Calculated properties

With G0W0@ωB97X-D3(BJ)//ωB97X-D3(BJ), we obtain for gaseous CoF2(OH) (name: difluoro(hydroxo)cobalt) (remark: not checked against measurements) a BE of occupied level 13 (levels counted from the highest, degeneracies grouped) of 16.2 eV, a BE of occupied level 14 (levels counted from the highest, degeneracies grouped) of 16.4 eV, a BE of occupied level 15 (levels counted from the highest, degeneracies grouped) of 17.6 eV, a BE of occupied level 16 (levels counted from the highest, degeneracies grouped) of 18.1 eV, a BE of occupied level 17 (levels counted from the highest, degeneracies grouped) of 18.1 eV and a BE of occupied level 18 (levels counted from the highest, degeneracies grouped) of 18.5 eV.